First-principles data

formula, method, result
Pbam Pb3O4(100) on C2/m MgMoO4(010), r2SCAN+rVV10, work of separation 0.43 J/m²; shortest distance across 2.08 Å; interface dipole -0.20 eV
Pnma Co2Si(001) on Fm-3m ScS(100), r2SCAN+rVV10, work of separation 2.50 J/m²; shortest distance across 2.20 Å; contact potential 2.05 eV